Calculated properties

Cl<sub>3</sub>H<sub>20</sub>N<sub>3</sub>Si<sub>4</sub> (space group P2, No. 3)
functional: r2SCAN meta-GGA
volumetric mass density: 1.35 g/cm³
energy above the convex hull of competing phases: 37 meV/atom
E<sub>coh</sub> per atom: 3.16 eV per atom

CNO<sub>2</sub>Ti<sub>4</sub> (space group R-3m, No. 166)
functional: r2SCAN meta-GGA
volumetric mass density: 5.26 g/cm³
energy above the convex hull of competing phases: 23 meV/atom
E<sub>coh</sub> per atom: 6.75 eV per atom
density of states at the Fermi level: 0.46 per eV per atom

MgPtRhSc (space group P4/nmm, No. 129)
functional: r2SCAN meta-GGA
volumetric mass density: 9.50 g/cm³
energy above the convex hull of competing phases: -10 meV/atom
E<sub>coh</sub> per atom: 5.23 eV per atom
density of states at the Fermi level: 0.27 per eV per atom

potassium bisulfide (KHS) (space group P4/nmm, No. 129)
functional: r2SCAN meta-GGA
volumetric mass density: 1.78 g/cm³
energy above the convex hull of competing phases: 42 meV/atom
E<sub>coh</sub> per atom: 2.92 eV per atom
experiment: KHS (B22, R-3m): density = 1.71 g/cm³